{"compound": "Pt4Zr2S6AsSe5", "space_group": "Cm, No. 8", "system": "far pair", "method": "r²SCAN+D3(BJ)", "remark": "doubtful: the result may have an error that comes from the set-up or the analysis", "interaction energy of the pair (negative for attraction) [eV]": 1.526}
{"compound": "InNi2CoSb", "space_group": "P-6m2, No. 187", "system": "(11-20) slab, 8.2 Å film", "method": "GGA-PBEsol", "work function [eV]": 4.58}
{"compound": "YAlSi", "space_group": "P-62m", "system": "(10-10) surface, 6.0 Å film", "method": "r²SCAN", "surface energy [J/m²]": 1.16}
{"compound": "SiAs", "system": "neutral As-on-Si antisite (site 2 of 3) in a sheet, 36-atom cell, As-rich", "method": "PET-OMAD-S (machine-learned potential)", "formation energy [eV]": 0.79}
{"compound": "Al5Ag", "space_group": "P4/mmm, No. 123", "system": "Sn_Al center (site 1 of 3), 1 in 20", "method": "r²SCAN+SOC", "remark": "doubtful", "density of states within about 0.4 eV of the Fermi level [states/eV per atom]": 0.329}
{"compound": "GaRu2La5", "space_group": "Fmmm, No. 69", "system": "Ca_La center (site 1 of 3), 1 in 20", "method": "GGA-PBEsol", "lattice constant a [Å]": 11.03, "lattice constant b [Å]": 11.04, "lattice constant c [Å]": 13.75, "mean distance from the doped site to its 4 nearest neighbours [Å]": 3.107, "change in volume per atom [%]": 0.020}
{"compound": "Al9CoRuMo", "space_group": "P1, No. 1", "system": "Mo_Al^{0} center (site 3 of 5), 36-atom cell", "method": "GGA-PBEsol", "mean outward shift of the defect site's first shell of neighbours [Å]": -0.012, "largest shift of a host atom [Å]": 0.064}
{"compound": "Co4Nb2VHf5", "space_group": "I4/mmm, No. 139", "method": "SevenNet-0 (machine-learned potential)", "elastic Debye temperature [K]": 175.7}